Calculated properties

* F-modified W(110) (1.2 F nm⁻² added to the bare surface), recoil ejection of WF from the surface, collective kick of the WF unit (shared ligands in) along the surface normal, outward, 10 W–W and 1 F–W bonds to the surface, W at −1.62 Å relative to the highest atom, 0.85 nm² cell, 0 K, one 11.43 eV trajectory: r²SCAN molecular dynamics force on the WF group directed back towards the surface at 16.26 fs 3.15 eV/Å, force on the WF group directed back towards the surface at 33.6 fs 2.98 eV/Å, force on the WF group directed back towards the surface at 51.79 fs 4.23 eV/Å, force on the WF group directed back towards the surface at 72.48 fs 3.55 eV/Å, force on the WF group directed back towards the surface at 98.46 fs 3.22 eV/Å, force on the WF group directed back towards the surface at 131.09 fs 2.29 eV/Å